Task: estimate the DFT-PBEsol result for AgAl2Ni(11-20) in R-3m (film thickness 5.6 Å).
Answer: average nearest-neighbour interatomic distance 2.468 Å, separation of the film's two opposite outermost atomic planes 4.310 Å and shortest interatomic distance d_min 2.338 Å

Task: estimate the PBE+D3(BJ) result for a freestanding sheet of HfS4Sn in P2/m (1 ML).
Answer: average nearest-neighbour interatomic distance 2.551 Å, thickness between the outermost atoms 2.944 Å, lattice parameter a 3.628 Å and lattice parameter b 6.359 Å

Task: estimate the DFT-PBEsol result for the (0001) face of TiOF (titanium(III) oxyfluoride) in R-3m (film thickness 17.3 Å).
Answer: average nearest-neighbour interatomic distance 2.087 Å, separation of the film's two opposite outermost atomic planes 16.12 Å and shortest interatomic distance d_min 1.990 Å

Q: What does DFT-PBE give for PdSi2Ti(100) in Pmn21 (film thickness 3.9 Å)?
A: The average nearest-neighbour interatomic distance is 2.484 Å, the separation of the film's two opposite outermost atomic planes is 2.361 Å and the shortest interatomic distance d_min is 2.469 Å.

Q: What does DFT-PBE give for CaF4Mg(010) in Cmmm (film thickness 10.7 Å)?
A: The average nearest-neighbour interatomic distance is 2.073 Å, the separation of the film's two opposite outermost atomic planes is 9.660 Å and the shortest interatomic distance d_min is 1.961 Å.

Q: What does DFT-PBEsol give for a (110)-oriented film of NiPtSi2 (approximately 9 Å thick, with Ir on the outermost Ni sites)?
A: The average nearest-neighbour interatomic distance is 2.352 Å, the thickness between the outermost atoms is 7.236 Å and the nearest-neighbor distance between a substituted site and the rest of the film is 2.347 Å.

Task: estimate the DFT-PBEsol result for the (11-20) surface of LuCuNI in P3m1 (5.6 Å film).
Answer: average nearest-neighbour interatomic distance 2.099 Å, separation of the film's two opposite outermost atomic planes 4.600 Å and shortest interatomic distance d_min 1.808 Å

Q: What does PBE+D3(BJ) give for a freestanding sheet of S4SnTi in Cm (3-layer)?
A: The average nearest-neighbour interatomic distance is 2.465 Å, the thickness between the outermost atoms is 14.38 Å and the average spacing between adjacent layers is 5.726 Å.

Task: estimate the DFT-PBE result for B2MgO6Sr2(100) in C2/m (film thickness 12.0 Å).
Answer: average nearest-neighbour interatomic distance 1.670 Å, separation of the film's two opposite outermost atomic planes 11.79 Å and shortest interatomic distance d_min 1.352 Å

Q: What does DFT-PBE give for the (11-20) surface of Ga2AsSb in P3m1 (8.4 Å film)?
A: The average nearest-neighbour interatomic distance is 2.514 Å, the separation of the film's two opposite outermost atomic planes is 7.189 Å and the shortest interatomic distance d_min is 2.440 Å.

Q: What does DFT-PBE give for the (11-20) face of MoP (molybdenum phosphide) in P-6m2 (film thickness 9.7 Å)?
A: The average nearest-neighbour interatomic distance is 2.428 Å, the separation of the film's two opposite outermost atomic planes is 8.403 Å and the shortest interatomic distance d_min is 2.379 Å.

Task: estimate the DFT-PBEsol result for a (100) film of NiSi (about 8 Å thick, with Al for the outermost Si).
Answer: average nearest-neighbour interatomic distance 2.280 Å, thickness between the outermost atoms 6.831 Å and nearest-neighbor distance between a substituted site and the rest of the film 2.332 Å

Q: What does DFT-PBEsol give for the (010) surface of HfPdSi in Pnma (7.7 Å film)?
A: The average nearest-neighbour interatomic distance is 2.520 Å, the separation of the film's two opposite outermost atomic planes is 6.040 Å and the shortest interatomic distance d_min is 2.391 Å.

Task: estimate the DFT-PBEsol result for the (11-20) surface of Ga3PAsSb in P3m1 (4.1 Å film).
Answer: average nearest-neighbour interatomic distance 2.389 Å, separation of the film's two opposite outermost atomic planes 2.998 Å and shortest interatomic distance d_min 2.290 Å

Task: estimate the DFT-PBE result for the (010) face of Ag3O4 (silver(II,III) oxide) in P21/c (film thickness 4.6 Å).
Answer: average nearest-neighbour interatomic distance 2.004 Å, separation of the film's two opposite outermost atomic planes 3.188 Å and shortest interatomic distance d_min 1.986 Å

Q: What does PBE+D3(BJ) give for a freestanding sheet of Bi2Sb2SeTe5 in Cm (1 ML)?
A: The average nearest-neighbour interatomic distance is 2.989 Å, the thickness between the outermost atoms is 7.565 Å, the lattice parameter a is 4.257 Å and the lattice parameter b is 7.372 Å.

Q: What does DFT-PBEsol give for Co2NiSi6(100) in Immm (film thickness 7.5 Å)?
A: The average nearest-neighbour interatomic distance is 2.298 Å, the separation of the film's two opposite outermost atomic planes is 5.803 Å and the shortest interatomic distance d_min is 2.270 Å.

Task: estimate the PBE+D3(BJ) result for a sheet of TiSTe in P3m1 (3 layers).
Answer: average nearest-neighbour interatomic distance 2.523 Å, thickness between the outermost atoms 15.43 Å and average spacing between adjacent layers 6.131 Å

Task: estimate the DFT-PBEsol result for Cr3Fe4(100) in C2/m (film thickness 12.4 Å) (remark: doubtful).
Answer: average nearest-neighbour interatomic distance 2.364 Å, separation of the film's two opposite outermost atomic planes 11.90 Å and shortest interatomic distance d_min 2.293 Å

Q: What does DFT-PBE give for Ni3Pd2(100) in C2/m (film thickness 3.7 Å)?
A: The average nearest-neighbour interatomic distance is 2.503 Å, the separation of the film's two opposite outermost atomic planes is 2.848 Å and the shortest interatomic distance d_min is 2.499 Å.

Q: What does DFT-PBE give for CrB-type NiZr(010) (film thickness 5.0 Å)?
A: The average nearest-neighbour interatomic distance is 2.606 Å, the separation of the film's two opposite outermost atomic planes is 2.629 Å and the shortest interatomic distance d_min is 2.555 Å.

Q: What does PBE+D3(BJ) give for a freestanding sheet of PS3Zn in C2/m (2-layer)?
A: The average nearest-neighbour interatomic distance is 2.137 Å, the thickness between the outermost atoms is 9.625 Å and the average spacing between adjacent layers is 6.399 Å.

Q: What does DFT-PBE give for AgCo(11-20) in P-6m2 (film thickness 5.4 Å) (remark: doubtful)?
A: The average nearest-neighbour interatomic distance is 2.463 Å and the shortest interatomic distance d_min is 2.250 Å.

Task: estimate the DFT (LDA) result for CNTiV(11-20) in R3m (film thickness 7.3 Å).
Answer: average nearest-neighbour interatomic distance 1.945 Å, separation of the film's two opposite outermost atomic planes 5.929 Å and shortest interatomic distance d_min 1.878 Å

Q: What does DFT (LDA) give for BaCuO3Sr(010) in Imm2 (film thickness 4.0 Å)?
A: The average nearest-neighbour interatomic distance is 2.064 Å, the separation of the film's two opposite outermost atomic planes is 2.833 Å and the shortest interatomic distance d_min is 1.838 Å.

Task: estimate the PBE+D3(BJ) result for a freestanding sheet of SSeW in R3m (3-layer).
Answer: average nearest-neighbour interatomic distance 2.453 Å, thickness between the outermost atoms 15.67 Å and average spacing between adjacent layers 6.203 Å

Q: What does DFT-PBE give for C2SiW(11-20) in P63mc (film thickness 4.7 Å)?
A: The average nearest-neighbour interatomic distance is 1.881 Å, the separation of the film's two opposite outermost atomic planes is 3.225 Å and the shortest interatomic distance d_min is 1.823 Å.

Task: estimate the DFT-PBE result for the (11-20) face of ZnGeN2 (zinc germanium nitride) in R3m (film thickness 6.4 Å).
Answer: average nearest-neighbour interatomic distance 1.865 Å, separation of the film's two opposite outermost atomic planes 5.385 Å and shortest interatomic distance d_min 1.776 Å

Q: What does DFT-PBE give for Mg3O4Zn(11-20) in P3m1 (film thickness 8.2 Å)?
A: The average nearest-neighbour interatomic distance is 1.943 Å, the separation of the film's two opposite outermost atomic planes is 6.594 Å and the shortest interatomic distance d_min is 1.881 Å.

Task: estimate the DFT-PBEsol result for a freestanding sheet of S2SeSnTeZr.
Answer: average nearest-neighbour interatomic distance 2.613 Å, thickness between the outermost atoms 3.382 Å, lattice parameter a 7.472 Å, lattice parameter b 7.534 Å, Se–neighbour distance averaged over the 3 closest atoms 2.721 Å and Te–neighbour distance averaged over the 3 closest atoms 2.957 Å

Task: estimate the DFT-r2SCAN result for Al3As5Ga2(11-20) in Cm (film thickness 6.0 Å).
Answer: average nearest-neighbour interatomic distance 2.437 Å, separation of the film's two opposite outermost atomic planes 4.472 Å and shortest interatomic distance d_min 2.418 Å

Task: estimate the PBE+D3(BJ) result for a freestanding sheet of CdI2 (cadmium iodide) in R3m (1 ML).
Answer: average nearest-neighbour interatomic distance 3.006 Å, thickness between the outermost atoms 3.483 Å and lattice parameter a 4.243 Å